| formula | system | theory | remark | result |
|---|---|---|---|---|
| H at the Σ3 (111)[1-10] symmetric tilt grain boundary in bcc Mo | interstitial solute, 5.82×10¹⁴ atoms/cm² | LAK + Landauer transport | the same calculation in r2SCAN missed its lab check on pure metals' clean boundaries | solute contribution to the specific grain boundary resistance 0.122 fΩ m²; resistance-area product 0.927 fΩ m²; ⟨R⟩, average electron reflection probability 51.8 %; Landauer conductance divided by cross-sectional area 0.5595 ×10¹⁵ S/m² |
| gaseous CF3NO | name: trifluoronitrosomethane | PBE0-D3(BJ)//ωB97X-D3(BJ) | this method's mean absolute error is over its lab check's limit | AEA 1.87 eV |
| pristine monoclinic ZrO2(-111) | surface O atom (bonded to 2 Zr, and to Hf of the adsorbate; 0.1 Å below the adsorbate-free surface's top heavy atom; one of 2 alike) beside the adsorbed product of the step HfCl3* → HfCl2* + Cl* (earlier: HfCl4 dissociates at its bond to Cl), adsorbate coverage of 0.75 per nm² | r2SCAN on r2SCAN+rVV10 geometries | the product may have lower forms | Q_Bader of O (ground state) -1.31 e; Q_Bader of O (final state, incl. core-hole charge) -0.81 e |
| Sn segregated to the coincidence interface between Cu(111) and Ru(0001) | energetically most stable site, one solute per 0.72 nm², matched 13:12 in surface cells, 16.1° rotated, Ru at -2.7% and -2.7% strain | r²SCAN | an idealized interface, with no sites tried inside the Ru | shortest Sn-Cu distance from the solute 2.51 Å; shortest Sn-Ru distance from the solute 2.65 Å; Sn solute charge from Bader analysis 0.41 e; tin solute atomic volume from Voronoi analysis 13.3 Å^3 |
| one Rh atom on free-standing monolayer 1H-MoSe2 with one Mo vacancy | - | rev-vdW-DF2 on r2SCAN+rVV10 geometries | the same calculation in r2SCAN+rVV10 missed its lab check | Eb at the lowest-energy site, relative to the free atom (positive = bound) 9.04 eV; energy of the transition state for crossing the sheet, with the free atom as zero -5.03 eV; energy change from an adatom on the pristine sheet to the most stable site -6.03 eV; transition-state energy for passing through the sheet, relative to an adatom on the pristine sheet -2.02 eV |
| Si substituting for Mo at the coincidence interface of tetragonal MoSi2(110) with Si-terminated 3C-SiC(111) | one antisite atom per 0.71 nm², 4:9 coincidence of surface cells, 0.1° rotation, SiC strained by -2% and -2.3% | r²SCAN | not checked against measurements; an idealized interface, with no sites tried inside the SiC | antisite free-surface segregation energy, MoSi2 fracture surface vs bulk MoSi2 substitutional site (negative if favourable) -4.74 eV |
| the gas-phase reaction SiH3F → SiHF + H2 | - | transition-state theory on CCSD(T)//PBE0-D3(BJ) with Lindemann falloff | the same calculation in ωB97M-V missed its lab check on main-group rates | log10 of the rate constant in s⁻¹ at 300 °C in 100 Pa of N2 -12.8 |
| an isolated pair of neutral Ga and Ge atoms | lowest electronic state found, relative to the separate atoms | scalar-relativistic Hartree-Fock | not checked against measurements | E_int at R = 2 Å 0.160 eV; E_int at R = 2.2 Å -0.987 eV |
| a free-standing (101) film of 6 cation layers cut from rutile (P42/mnm) TiO2 | 2×1 cell, with 3 H2O taken up on each face per 50 Å² cell | PBEsol on r2SCAN+rVV10 geometries | the same calculation in r2SCAN+rVV10 missed its lab check | specific surface energy (mean of both faces, relative to the crystal and free H2O at 0 K) -0.1 J m⁻²; adsorption energy per H2O relative to the bare film (negative if favorable) -1.297 eV |
| oxygen-doped wurtzite Al0.67Sc0.33N (6.25% of the anion sites) with 2.08% compensating cation vacancies | zero external stress, single Al31Sc16N45O3 SQS cell, concerted ferroelectric switching via layered hexagonal geometry | LDA | the same calculation in r2SCAN+rVV10 missed its lab check; real films switch at far lower fields | Ec,int from the path's maximum slope, forward direction 8.9 MV/cm; intrinsic coercive field from the maximum slope of the switching path, backward 8.7 MV/cm |
| OH⁻-mediated In–O bond scission in the In2O3 model cluster In(OH)F(H2O)-OIn(OH)2(H2O) in water | 1 M etchant, +3 explicit H2O, hydrolytic cleavage | r2SCAN-D4/SMD//B3LYP-D4 | this method missed its lab check; the change with temperature is unreliable; the metal has fewer neighbors than in many solids, so may react far more easily than its film; the metal may hold too few waters; ωB97M-V's barriers on metals are below measured ones; forms with a further bridge, which can be much lower, were left out | log₁₀(k_TST/s⁻¹) per bond (80 °C, [etchant] = 1 M) 8.3 |
| Ni(EtCp)2 adsorbed on Ni-terminated δ-Ni2Si(100) (axes b < a < c) | - | rev-vdW-DF2 | this method missed its lab check | adsorbate binding energy (negative = attractive) -2.10 eV; formation energy E_f with respect to solid nickel and gaseous CH4 and H2 13.02 eV |